DFT results

orthorhombic Hf$_2$Ta$_2$TeSe (Imma, No. 74)
functional: r2SCAN-L
remark: doubtful: it includes the strain energy of another functional's geometry
mixing energy relative to HfTaSe and HfTaTe in the P4/nmm structure: -4.562 meV/atom